Computed values

Within PET-OMAD-S+D3(BJ) (machine-learned potential), monoclinic Ag2HgGeSe3Te (space group Cm) is found to have a volume of 25.5 Å³/atom. Ra2Cu4AsP3 (space group Amm2) was studied in r2SCAN, where its volume equals 20.7 Å³/atom. tetragonal Au8SnSi (space group P-42m) was studied in HSE06, where its volume equals 19.6 Å³/atom. tetragonal Pd4SO3 (space group I-42m) was studied in PET-OMAD-S (machine-learned potential), where its volume equals 13.6 Å³/atom. trigonal Hf2ZrCN2 (space group P3m1) was studied in optB86b-vdW, where its volume equals 12.0 Å³/atom. monoclinic RbCdIrBr4Cl2 (space group C2) was studied in MACE-MPA-0+D3(BJ) (machine-learned potential), where its volume equals 32.4 Å³/atom. Within HSE06, tetragonal Ag2CuSbTe4 (space group I-42m) (+1% uniaxial deformation along [100]) is found to have a volume of 31.7 Å³/atom. Within vdW-DF2, triclinic Y4Sc2WO12 (space group P1) is found to have a volume of 13.7 Å³/atom. cubic NaYRuH6 (space group F-43m) was studied in TM, where its volume equals 9.2 Å³/atom. Within r2SCAN, orthorhombic BaBi2S4 (space group Cmcm) is found to have a volume of 27.6 Å³/atom. rhombohedral Au3AgZn4 (space group R-3m) (at a pressure of 20 GPa) was studied in r2SCAN+SOC, where its volume equals 13.8 Å³/atom. SnZn4Se5 (space group Imm2) (-0.5% biaxial strain in the (001) plane) was studied in PBEsol, where its volume equals 24.5 Å³/atom. Within HSE06, rhombohedral CdInSbTe (space group R3m) is found to have a volume of 35.3 Å³/atom. Within PBEsol, ZnCd3SSe2Te (space group Cm) (+3% uniaxial strain along [010]) is found to have a volume of 27.2 Å³/atom. monoclinic MoRh (space group P2/m) was studied in r2SCAN, where its volume equals 14.5 Å³/atom. Within BLYP, rhombohedral Pb5SiC2 (space group R3m) is found to have a volume of 30.8 Å³/atom. Within GFN1-xTB (tight binding), rhombohedral Si5Ge3Sn2 (space group R3m) (at a pressure of 1 GPa) is found to have a volume of 24.3 Å³/atom. Within PET-OMAD-S (machine-learned potential), tetragonal TiAgZnGa (space group P4mm) is found to have a volume of 15.3 Å³/atom. Within HISS, monoclinic CaAg2SiSe2S2 (space group C2) is found to have a volume of 23.0 Å³/atom. Within HISS+SOC, cubic Li3Te (space group Pm-3m) is found to have a volume of 18.2 Å³/atom. Within r2SCAN, trigonal MgYAu2Ga2 (space group P-3m1) is found to have a volume of 19.3 Å³/atom. Within MEAM (force field), tetragonal Ti3Pd5 (space group P4/mmm) (+0.8% isotropic strain within the (110) plane) is found to have a volume of 15.4 Å³/atom. Within PBEsol, rhombohedral RbInO2 (space group R-3m) is found to have a volume of 15.3 Å³/atom. cubic LiZrIrSn (space group F-43m) was studied in LDA, where its volume equals 16.2 Å³/atom.